DFT results

With HSE06, we obtain for tetragonal Sc₂GaN₃ (I4/mmm) (+1% biaxial strain in the (001) plane) an out-of-plane strain normal to (001) of -0.758 %.
Calculations on GeSiC2 (P-4m2) (+1% biaxial strain in the (001) plane) with r²SCAN yield an out-of-plane strain normal to (001) of -0.677 %.
With r²SCAN, we obtain for tetragonal Ti₂Rh (I4/mmm) (-2.4% biaxial strain in the (001) plane) an out-of-plane strain normal to (001) of 2.586 %.
With r²SCAN, we obtain for CsK3H4 (I4/mmm) (+1.6% biaxial strain in the (001) plane) an out-of-plane strain normal to (001) of -0.496 %.
Calculations on CdGeP₂ chalcopyrite (-0.5% biaxial strain in the (001) plane) with HSE06 yield an out-of-plane strain normal to (001) of 0.564 %.
Calculations on tetragonal KTaAs₂ (I4̄2d) (-0.8% biaxial strain in the (001) plane) with HSE06 yield an out-of-plane strain normal to (001) of 1.262 %.
Calculations on Cs4TlBr5 (I4) (+1% biaxial strain in the (001) plane) with r²SCAN yield an out-of-plane strain normal to (001) of -0.274 %.
Calculations on HfAg5 (P4/mmm) (-1% biaxial strain in the (001) plane) with r²SCAN yield an out-of-plane strain normal to (001) of 1.337 %.
Calculations on YBiO2I2 (P4mm) (+2% biaxial strain in the (001) plane) with r2SCAN+D3(BJ) yield an out-of-plane strain normal to (001) of -1.856 %.
With HSE06, we obtain for monoclinic MoW₃O₁₂ (Pm) (-0.8% biaxial strain in the (001) plane) an out-of-plane strain normal to (001) of 0.850 %.
With r²SCAN, we obtain for tetragonal HfTiZnIn (P4mm) (+1.2% biaxial strain in the (001) plane) an out-of-plane strain normal to (001) of -1.666 %.
With r²SCAN, we obtain for BeCN2 (I-4m2) (+4.5% biaxial strain in the (001) plane) an out-of-plane strain normal to (001) of -1.641 %.